Pa3Co3Sb4 (space group I-43d)
functional: DFT-r2SCAN
volume: 20.2 Å³ per atom